Simulation summary

crystal; system; method; remark; result
N_O substitutional defect near the SiO2/GaN interface, polar-face model; 1.3 Å into the amorphous SiO2 from interface 1, the Ga face, (0001), of GaN against SiO2, at a site bonded to 1 Ga + 1 Si; HISS; "one site in one model; a metastable level in HSE06; includes a wider rearrangement of the stack; the same calculation in HSE06 missed its lab check"; defect transition level (+2/+1) above EV of GaN 0.89 eV
an N vacancy near the interface of Si3N4 on GaN(1-100); 3.5 Å into the amorphous Si3N4 from interface 2, at a site bonded to 3 Si; TASK; "one site in one model; one charge is only metastable; the same calculation in HSE06 missed its lab check"; defect transition level (+1/0) above EV of GaN 3.23 eV
interstitial O near the interface of Al2O3 on GaN(0001); 2.2 Å into the GaN from interface 1, the Ga face, (0001), of GaN against Al2O3, bonded to 4 Ga at charge +2, bonded to 3 Ga at charge -2; hybrid DFT (HSE06); "one site in one model; not converged with the cell's size; this method missed its lab check"; "defect transition level (0/-2) above EV of GaN 2.66 eV; trap level (0/-2) below EC of GaN 0.55 eV; Et − Ev (0/-2), a-Al2O3 3.06 eV; E_CBM(a-Al2O3) − ε(0/-2) 2.37 eV"
O on N's site with added H near the interface of Al2SiO5 on GaN(0001); 4.1 Å into the GaN from interface 1, the Ga face, (0001), of GaN against Al2SiO5; DFT (r2SCAN); "one site in one model; its depth differs with its charge; the same calculation in HSE06 missed its lab check"; defect transition level (+2/0) above EV of GaN 1.79 eV
Al-vacancy defect near the interface of pseudomorphically strained Al0.25Ga0.75N on GaN(0001); 1.0 Å into the Al0.25Ga0.75N from interface 2, the N face, (000-1), of GaN against Al0.25Ga0.75N, at a site bonded to 4 N; HISS; "one site in one model; a metastable level in HSE06; the defect moves or rebonds away from this site; the same calculation in HSE06 missed its lab check"; defect transition level (+3/+2) above EV of GaN 1.56 eV
nitrogen vacancy with an added hydrogen atom near the interface of HfO2 deposited on GaN(0001); 1.5 Å into the GaN from interface 1, the Ga face, (0001), of GaN against HfO2; hybrid DFT (HSE06); "one site in one model; a metastable level; includes a wider rearrangement of the stack; its depth differs with its charge; this method missed its lab check"; "defect transition level (+1/0) above EV of GaN 2.39 eV; defect transition level (-1/-2) above EV of GaN 3.18 eV"